First-principles data

The complex formed by a substitutional Ba impurity at the Hf site and a substitutional S impurity at the O site (Ba_Hf–S_O) in m-HfO2 (charge +2, on the O site with 3 Hf at 2.04 to 2.14 Å, atom: S with 2 O at 1.65 to 1.66 Å, 4 Hf at 2.47 to 3.31 Å and 1 Ba at 3.14 Å, part of the defect) was studied in PBEsol ΔSCF on r2SCAN geometries (remark: such values missed their lab check, which had only other elements), where its S 2p binding energy minus that of sulfur substituting for oxygen in charge state 0 equals 4.65 eV.
The complex formed by a substitutional Ag impurity at the Zn site and a H interstitial defect (Ag_Zn–H_i) in zinc blende ZnS [F-43m, #216] (charge 0, atom: S with 1 H at 1.37 Å and 3 Zn at 2.39 Å, 1.4 Å from the defect) was studied in HSE06 ΔSCF on r2SCAN geometries (remark: such values missed their lab check, which had only other elements), where its binding-energy shift of the S 2p photoemission peak from its position in the defect-free material equals 1.09 eV.
S on N's site next to Sc on Al's site in wurtzite AlN [P63mc] (charge +1, atom: S with 3 Al at 2.20 Å and 1 Sc at 2.42 Å, part of the defect) was studied in r2SCAN ΔSCF (remark: such values missed their lab check, which had only other elements), where its S 2p binding energy minus that of sulfur substituting for nitrogen in charge state +1 equals -0.14 eV, its initial-state contribution to the S 2p core-level shift relative to substitutional S on the N site in charge state +1 equals -0.10 eV and its final-state screening term in ΔEB(S 2p) relative to S_N(q = +1) equals -0.04 eV.
Within r2SCAN ΔSCF, the complex formed by a substitutional Re impurity at the Mo site and a missing S atom (Re_Mo–v_S) in 2H-MoS2 (2H polytype, at the measured lattice, charge +1, atom: S with 1 Re at 2.37 Å and 2 Mo at 2.40 to 2.41 Å, 2.4 Å from the defect) (remark: such values missed their lab check, which had only other elements; less sure, as charge may have moved towards the hole) is found to have a binding-energy shift of the S 2p photoemission peak from its position in the defect-free material of 0.66 eV and a screening contribution to the S 2p binding-energy shift with respect to the pristine crystal of -0.05 eV.
Within HSE06 ΔSCF on r2SCAN geometries, the complex formed by a substitutional Be impurity at the Ga site and a substitutional S impurity at the O site (Be_Ga–S_O) in β-Ga2O3 (charge -1, on the Ga site with 4 O at 1.84 to 1.87 Å and the O site with 3 Ga at 1.84 to 1.94 Å, atom: S with 1 Be at 2.13 Å and 2 Ga at 2.25 to 2.26 Å, part of the defect) (remark: such values missed their lab check, which had only other elements) is found to have a S 2p binding energy minus that of sulfur substituting for oxygen in charge state 0 of -1.04 eV.